DFT results

crystal  symmetry  system  functional  remark  result
Ti4As3  I-43d  Sc substituting for Ti, 1 in 16  r2SCAN meta-GGA  -  density of states within about 0.4 eV of the Fermi energy 0.730 states/eV per atom
double perovskite Ba2LuSbO6  -  neutral antimony monovacancy, 40-atom supercell  SCAN+rVV10  -  M_tot per cell 5 μ_B; largest single-site spin moment (m_max) 0.521 μ_B
Ga4P3As  P2221  germanium at the arsenic position, 1-in-4 replacement  DFT-LDA  doubtful  M_tot per cell 0.000 μ_B; largest single-site spin moment (m_max) 0.000 μ_B
V4Fe5Al  P4/mmm  (1 0 1) slab, 11.1-Å-thick slab  r2SCAN meta-GGA  doubtful  mean distance to the closest neighbouring atom 2.458 Å; distance between the top and bottom atomic planes of the slab 10.76 Å; minimum distance between any two atoms 2.369 Å